DFT results

crystal & symmetry & system & theory & total energy minus that of the P1 configuration in which 40% of pairs are unlike [meV per atom] \\
\hline
Ag3 Co3 Ni1 Ru1 & P1 & ordered P1 structure with 53% unlike-atom pairs & MACE-MPA-0 (machine-learned potential) & 3.552 \\